First-principles data

| crystal | system | functional | remark | result |
|---|---|---|---|---|
| amorphous indium gallium zinc oxide with an atomic ratio of In:Ga:Zn = 10:1:1 | O atom (neighbours In at 2.09 Å (which has 5 O), In at 2.22 Å (6 O), In at 2.24 Å (6 O), In at 2.25 Å (6 O)), defect-free, quenched sample 5 | r2SCAN meta-GGA | not checked against measurements; a learned potential made the glass | O 1s BE shift (initial state only) vs. mean O BE of the defect-free film 0.18 eV |
| amorphous Ga-Zn oxide (Ga:Zn = 1:5) | O atom (bonded to 1 Ga and 3 Zn; to 1 Ga and 2 Zn without the defect; 2.74 Å from the defect) at an O vacancy holding two H (charge 0; as two H on metals; the missing O was bonded to 1 Ga and 3 Zn; nearest metals Ga at 1.6 Å, Zn at 2.1 Å, Zn at 2.2 Å, Zn at 3.0 Å and Zn at 3.5 Å) | r2SCAN meta-GGA | not checked against measurements; a learned potential made the glass; includes a lasting rearrangement of the glass; with the core hole its sign may differ | O 1s BE shift (initial state only) vs. mean O BE of the defect-free film -0.05 eV; O 1s binding energy shift without final-state effects, relative to the same atom in the absence of the defect 0.17 eV |
| amorphous In-Ga oxide (In:Ga = 1:5) | O atom (bonded to 1 In and 2 Ga; 1.75 Å from the defect) at an O vacancy (charge +2; the missing O was bonded to 3 Ga; nearest metals Ga at 1.6 Å, Ga at 2.4 Å, Ga at 3.1 Å, In at 3.3 Å and Ga at 3.6 Å) | r2SCAN meta-GGA | not checked against measurements; a learned potential made the glass; includes a lasting rearrangement of the glass; without the cell's charged background, about 0.2 eV higher per unit of positive charge; with the core hole its sign may differ | O 1s BE shift (initial state only) vs. mean O BE of the defect-free film 0.17 eV; O 1s binding energy shift without final-state effects, relative to the same atom in the absence of the defect 0.50 eV |
| amorphous oxide of In and Ga in the atomic ratio 1:2 | O atom (bonded to 2 In and 2 Ga; 2.72 Å from the defect) at interstitial H (charge -1; as H on metal; nearest metals Ga at 1.6 Å, Ga at 1.8 Å, Ga at 2.9 Å, Ga at 3.1 Å and In at 3.2 Å) | r2SCAN meta-GGA | not checked against measurements; a learned potential made the glass; usually not the lowest form at this charge; includes a lasting rearrangement of the glass; without the cell's charged background, about 0.2 eV higher per unit of positive charge; with the core hole its sign may differ | O 1s BE shift (initial state only) vs. mean O BE of the defect-free film 0.21 eV; O 1s binding energy shift without final-state effects, relative to the same atom in the absence of the defect -0.14 eV |
| In2O3 with an amorphous structure | O atom (neighbours In at 2.20 Å (which has 4 O), In at 2.23 Å (6 O), In at 2.32 Å (5 O), In at 2.42 Å (5 O); 2.43 Å from the defect) at an O vacancy holding one H (charge +1; as H on metal; the missing O was bonded to 3 In; nearest metals In at 2.1 Å, In at 2.2 Å, In at 2.3 Å, In at 3.1 Å and In at 3.2 Å) | r2SCAN meta-GGA | not checked against measurements; a learned potential made the glass; without the cell's charged background, about 0.2 eV higher per unit of positive charge; with the core hole its sign may differ | O 1s BE shift (initial state only) vs. mean O BE of the defect-free film -0.09 eV; O 1s binding energy shift without final-state effects, relative to the same atom in the absence of the defect 0.54 eV |
| amorphous oxide of In and Zn in the atomic ratio 1:2 | O atom (bonded to 2 In and 2 Zn; 3.92 Å from the defect) at an O vacancy holding two H (charge +2; as one H on metal and a hydroxyl; the missing O was bonded to 1 In and 3 Zn; nearest metals Zn at 1.9 Å, Zn at 2.0 Å, In at 2.2 Å, Zn at 2.2 Å and Zn at 2.8 Å) | r2SCAN meta-GGA | not checked against measurements; a learned potential made the glass; without the cell's charged background, about 0.2 eV higher per unit of positive charge; with the core hole its sign may differ | O 1s BE shift (initial state only) vs. mean O BE of the defect-free film -0.62 eV; O 1s binding energy shift without final-state effects, relative to the same atom in the absence of the defect -0.04 eV |
| amorphous oxide of In and Ga in the atomic ratio 3:1 | O atom (bonded to 3 In; 3.92 Å from the defect) at interstitial H (charge +1; as a hydroxyl; nearest metals In at 2.5 Å, In at 2.7 Å, In at 2.9 Å, In at 3.2 Å and In at 3.3 Å) | r2SCAN meta-GGA | not checked against measurements; a learned potential made the glass; without the cell's charged background, about 0.2 eV higher per unit of positive charge; with the core hole its sign may differ | O 1s BE shift (initial state only) vs. mean O BE of the defect-free film -0.52 eV; O 1s binding energy shift without final-state effects, relative to the same atom in the absence of the defect -0.06 eV |
| amorphous In-Ga-Zn oxide (In:Ga:Zn = 5:1:6) | O atom (bonded to 1 In and 2 Zn; to 1 In and 3 Zn without the defect; 2.59 Å from the defect) at an O vacancy holding two H (charge 0; as one H on metal and a hydroxyl; the missing O was bonded to 2 In and 1 Ga; nearest metals Ga at 1.9 Å, In at 2.3 Å, In at 2.5 Å, Zn at 3.2 Å and Zn at 3.8 Å) | r2SCAN meta-GGA | not checked against measurements; a learned potential made the glass; it may ionize in a larger cell; with the core hole its sign may differ | O 1s BE shift (initial state only) vs. mean O BE of the defect-free film 0.15 eV; O 1s binding energy shift without final-state effects, relative to the same atom in the absence of the defect 0.24 eV |
| amorphous indium gallium zinc oxide with an atomic ratio of In:Ga:Zn = 1:4:1 | O atom (bonded to 2 In and 2 Ga; 3.32 Å from the defect) at interstitial H (charge +1; as a hydroxyl; nearest metals Zn at 2.5 Å, Ga at 2.6 Å, In at 2.6 Å, Ga at 2.8 Å and Ga at 2.8 Å) | r2SCAN meta-GGA | not checked against measurements; a learned potential made the glass; includes a lasting rearrangement of the glass; without the cell's charged background, about 0.2 eV higher per unit of positive charge; with the core hole its sign may differ | O 1s BE shift (initial state only) vs. mean O BE of the defect-free film 0.22 eV; O 1s binding energy shift without final-state effects, relative to the same atom in the absence of the defect 0.14 eV |
| amorphous indium gallium zinc oxide with an atomic ratio of In:Ga:Zn = 4:2:3 | O atom (bonded to 3 In and 1 Zn; 3.58 Å from the defect) at an O vacancy (charge 0; the missing O was bonded to 1 In, 1 Ga and 2 Zn; nearest metals Ga at 1.5 Å, Zn at 1.7 Å, Zn at 2.1 Å, In at 2.4 Å and Zn at 3.4 Å) | r2SCAN meta-GGA | not checked against measurements; a learned potential made the glass; with the core hole its sign may differ | O 1s BE shift (initial state only) vs. mean O BE of the defect-free film 0.31 eV; O 1s binding energy shift without final-state effects, relative to the same atom in the absence of the defect -0.02 eV |
| amorphous indium gallium zinc oxide with an atomic ratio of In:Ga:Zn = 1:2:1 | O atom (bonded to 2 Ga and 1 Zn; 3.80 Å from the defect) at an O vacancy (charge +2; the missing O was bonded to 2 Ga and 1 Zn; nearest metals Ga at 1.9 Å, Zn at 2.3 Å, Ga at 2.6 Å, Zn at 3.2 Å and Zn at 3.2 Å) | r2SCAN meta-GGA | not checked against measurements; a learned potential made the glass; without the cell's charged background, about 0.2 eV higher per unit of positive charge; with the core hole its sign may differ | O 1s BE shift (initial state only) vs. mean O BE of the defect-free film 0.14 eV; O 1s binding energy shift without final-state effects, relative to the same atom in the absence of the defect 0.02 eV |
| amorphous In-Zn oxide (In:Zn = 1:3) | O atom (bonded to 2 In and 2 Zn; 3.93 Å from the defect) at an O vacancy holding one H (charge -1; as H on metal; the missing O was bonded to 3 In and 1 Zn; nearest metals In at 1.6 Å, In at 2.0 Å, Zn at 2.3 Å, In at 2.7 Å and In at 3.6 Å) | r2SCAN meta-GGA | not checked against measurements; a learned potential made the glass; it may ionize in a larger cell; metals trap two of the electrons, and in HSE06 such forms are almost never as stable as charge +1; without the cell's charged background, about 0.2 eV higher per unit of positive charge; with the core hole its sign may differ | O 1s BE shift (initial state only) vs. mean O BE of the defect-free film -0.12 eV; O 1s binding energy shift without final-state effects, relative to the same atom in the absence of the defect -0.29 eV |